Calculated properties

Crystal  System  Functional  Remark  Elastic constant C11 [GPa]  Elastic constant C22 [GPa]  Elastic constant C33 [GPa]  Elastic constant C23 [GPa]  Elastic constant C13 [GPa]  Elastic constant C12 [GPa]
polar o-ZrO₂ co-doped with cation-site Ga (12.5%) and anion-site F (6.25%)  no applied stress, random alloy modelled by one Zr₂₈Ga₄O₆₀F₄ SQS, single-domain, axis convention: 1 the longest axis, 3 parallel to P on the fluorite-referenced branch  r2SCAN+rVV10  not checked against measurements  296  355  370  128  88  112